With PBEsol, we obtain for Zn3MnTe4 (P-42m, no. 111) a largest on-site spin moment of 4.200 μB. With TASK, we obtain for a (110)-oriented film of InSrBa (about 14 Å thick) a density of states within about 0.2 eV of the Fermi energy of 1.369 states/eV per atom. Calculations on the ZnSrLiF6 (11-20) surface (P312, no. 149) (10.3 Å film) with PBEsol yield a workfunction of 8.6 eV. Calculations on a 2D sheet of AsSe2 (C2/m, no. 12) (2 layers) with HISS+SOC yield a theoretical smallest direct gap of 2.036 eV. With PBEsol, we obtain for PdCo (P-6m2, no. 187) a cell parameter a of 2.649 Å, a c-axis lattice parameter of 4.193 Å, a theoretical density of 10.77 g cm⁻³, a nearest-neighbor distance averaged over all atoms of 2.595 Å and a mean bond length at the Pd site for 12-fold coordination of 2.622 Å. Calculations on Mg2Si (P4/nmm) with r²SCAN yield a density of states within about 0.2 eV of the Fermi energy of 0.255 states/eV per atom. Calculations on the rhombohedral lanthanum cobalt manganite (11-20) surface (8.2 Å film) with PBEsol yield a surface energy of 1.1 J/m2. With HSEsol, we obtain for the In3Ni (100) surface (P42/mnm, no. 136) (13.5 Å film) (remark: doubtful: it includes the strain energy of another functional's geometry) a surface energy of 0.9 J/m2.